DFT results

Within GLLB-SC, BeZn$_3$Se$_4$ (P-43m, No. 215) (+1.5% uniaxial strain along [001]) is found to have a calculated energy gap of 2.98 eV.
Within GGA-PBEsol, Hg$_4$S$_3$Te (Pm, No. 6) (remark: without LO-TO splitting) is found to have a highest-frequency Γ mode without LO–TO splitting of 271 1/cm.
W$_2$Ru$_5$Co (Amm2, No. 38) was studied in OFR2, where its mean atomic volume equals 13.5 A^3/atom.
Lu$_3$AlTe$_6$ (R-3, No. 148) was studied in r²SCAN, where its mean atomic volume equals 31.4 A^3/atom.
Within HSE, SrPb$_2$SnTe$_3$S (Pm, No. 6) (+2% uniaxial strain along [100], other dimensions held) is found to have a nearest-neighbor distance averaged over all atoms of 3.045 Å, a shortest S–neighbor distance in the first coordination shell of 2.776 Å and a maximum distance from S to its first-shell neighbors of 3.211 Å.
Within AM05, LaCu7O12 (Im-3) (remark: doubtful: it includes the strain energy of another functional's geometry) is found to have a formation energy from the elements of -0.93 eV atom⁻¹.
Sr$_2$CuO$_3$ (Immm, No. 71) (+3% biaxial strain in the (100) plane) was studied in r2SCAN+D3(BJ), where its mean density of states in a window of roughly ±0.2 eV centred on E$_F$ equals 0.122 states/eV per atom.
Within MACE-MPA-0 (machine-learned potential), CaBiTe$_2$Br (C2/m, No. 12) is found to have a mean atomic volume of 38.5 A^3/atom.
GePtS$_2$Te$_2$ (P-3m1, No. 164) was studied in r2SCAN+rVV10, where its mean atomic volume equals 21.9 A^3/atom.
HfTa$_2$VC$_3$ (R3m, No. 160) (-2% biaxial strain in the (0001) plane) was studied in BEEF-vdW, where its mean density of states in a window of roughly ±0.2 eV centred on E$_F$ equals 0.700 states/eV per atom, its strain energy equals 13.84 meV per atom and its mean in-plane stress (negative in compression) equals -9.648 GPa.
Within MACE-MPA-0 (machine-learned potential), Na$_2$HgSiSSe$_3$ (Cm, No. 8) is found to have a bulk modulus of 24 GPa.
SnSbO$_4$ (I-4m2, No. 119) (on the lattice of SnBiO4) was studied in LDA, where its calculated energy gap equals 0.00 eV.
Hf$_4$Se$_3$S (C2, No. 5) was studied in revTPSS (remark: doubtful: it includes the strain energy of another functional's geometry), where its formation energy from the elements equals -1.33 eV atom⁻¹.
HfZrTiNi$_4$As$_3$P (Pm, No. 6) (-2% biaxial strain in the (001) plane) was studied in GGA-PBEsol, where its strain energy equals 11.05 meV per atom and its mean in-plane stress (negative in compression) equals -5.891 GPa.
Within HSE, Pb$_2$OPo (P4/nmm, No. 129) is found to have a calculated energy gap of 0.91 eV.
Within PET-OMat-S (machine-learned potential), MgPbSnTe$_3$ (P3m1, No. 156) (-1.5% uniaxial strain along [0001]) is found to have a mean atomic volume of 31.6 A^3/atom.